Calculated properties

At the r2SCAN+rVV10 level, hexafluoroacetylacetone (enol) adsorbed on α-cristobalite SiO2(101) with 2.4 OSiMe3 and 2.4 OH per nm² (associative (non-dissociative) adsorption at 0.61 nm⁻²) (remark: not checked against measurements; distant slab atoms move, so it may depend on the cell's size; one of several forms of this termination; at best metastable, as a reacted form is lower in r2SCAN+rVV10) shows an adsorption energy, defined as E(adsorbate/surface) − E(surface) − E(free adsorbate) of -0.68 eV. At the HSE06-D3//r2SCAN+rVV10 level, Si(OEt)4 adsorbed on Si(111), with one H on each top Si atom (associative (non-dissociative) adsorption at 0.87 nm⁻²) (remark: not checked against measurements) shows an adsorption energy, defined as E(adsorbate/surface) − E(surface) − E(free adsorbate) of -0.72 eV.